Calculated properties

* triclinic Ag$_2$BaGeSeTe$_3$ in #1: DFT-PBEsol a-axis lattice constant 6.722 Å, lattice parameter b 6.738 Å, cell parameter along the c axis 6.857 Å
* cubic Ba$_2$PoMnO$_6$ in #225, neutral native Mn interstitial (Mn$_\text{i}$), 40-atom cell: DFT-HSE06 (remark: not the ground state) theoretical energy gap between occupied and unoccupied states 0.000 eV, total magnetic moment per cell 19 μB, highest spin magnetic moment among all atomic sites 3.687 μB
* orthorhombic Ga$_4$AuAgLa$_2$ in #38: DFT-HSE06 theoretical band gap 0.00 eV
* SnSc$_2$MgO$_6$, (10-10)-oriented film, about 9 Å thick (on the ordered crystal's own axes): SOGGA theoretical minimum direct band gap 1.431 eV
* rhombohedral Cu$_4$BaP$_2$ in #166: r2SCAN+SOC E$_{form}$ -0.45 eV/atom
* hexagonal NbWMo₂Te₈ in P6̄m2, antimony on the tellurium site (Sb_Te) (site 4 of 4), 1 in 32: HISS (remark: doubtful: the cells may differ in a second way, such as a distortion that only some of them made, so their differences needn't come from the stated change) mean density of states in a window of roughly ±0.4 eV centred on E$_F$ 0.290 states/eV per atom
* ScCuSe2 in P-3m1: DFT-r2SCAN atomic volume 19.3 Å^3/atom
* rhombohedral PbLu$_2$Cl$_2$ in #166, 2D sheet, 1 layer: r2SCAN+rVV10 conduction band minimum below the vacuum level 3.30 eV
* Bi2O2S in Pnnm, (001) surface, 9.5 Å film: MS2 IP 4.84 eV
* monoclinic BiSc$_6$Se$_3$ in #11, (010)-oriented surface, 7.7 Å film: DFT-PBEsol work function φ 3.42 eV
* monoclinic Nb$_6$Ti$_2$Zr in #12, (110)-oriented surface, 8.3 Å film: r2SCAN+SOC work function φ 3.74 eV
* hexagonal Ni$_6$PtGe in #187, neutral antisite Pt on the Ni sublattice (Pt$_\text{Ni}$) (site 2 of 2), 24-atom cell: DFT-r2SCAN (remark: doubtful) total magnetic moment per cell 8.943 μB